First-principles data

DFT-PBEsol run on K2CdSiTe4 in Fmm2, biaxially strained by +2.25% in the (010) plane finished: reciprocal of the direction-averaged inverse hole effective mass = 0.596 m_e, strain energy = 4.271 meV atom⁻¹, avg. in-plane stress (+ = tension) = 0.925 GPa
DFT (r2SCAN) run on Nb3VO10 in Pm finished: reciprocal of the direction-averaged inverse hole effective mass = 2.142 m_e
DFT (r2SCAN) run on LuScTa2O8 in P2, biaxially strained by +1.5% in the (100) plane finished: reciprocal of the direction-averaged inverse hole effective mass = 2.220 m_e, strain energy = 2.996 meV atom⁻¹, avg. in-plane stress (+ = tension) = 2.932 GPa
mBJ run on orthorhombic zinc silicon nitride in Pna21, [001]–[100] shear strain: +1.5% finished: reciprocal of the direction-averaged inverse hole effective mass = 1.357 m_e
OFR2 run on C6H9N3S2 in P21, -1.5% biaxial strain in the (001) plane (remark: doubtful) finished: reciprocal of the direction-averaged inverse hole effective mass = 3.789 m_e
rVV10 run on C14H8Hg2I4S6 in P-1, +2.25% biaxial strain in the (001) plane, other dimensions held (remark: doubtful) finished: reciprocal of the direction-averaged inverse hole effective mass = 1.967 m_e
AM05 run on Ca2AgBiTe4 in P2/m finished: reciprocal of the direction-averaged inverse hole effective mass = 0.270 m_e
rVV10 run on SnF4 (tin tetrafluoride) in C2/c, under 1 GPa (remark: doubtful) finished: reciprocal of the direction-averaged inverse hole effective mass = 2.552 m_e
HSE06+D3 run on rhombohedral sulphur, biaxially strained by +2.25% in the (0001) plane, cell otherwise fixed (remark: doubtful) finished: reciprocal of the direction-averaged inverse hole effective mass = 2.904 m_e
GLLB-SC run on Si3GeC2 in Cmc21, +1% strain along [100], no Poisson relaxation finished: reciprocal of the direction-averaged inverse hole effective mass = 0.750 m_e
r²SCAN+rVV10 run on Al2In4SbPAs4 in Cm finished: reciprocal of the direction-averaged inverse hole effective mass = 0.154 m_e
DFT-PBEsol run on GdSbO4 in I41/a (remark: doubtful) finished: reciprocal of the direction-averaged inverse hole effective mass = 3.331 m_e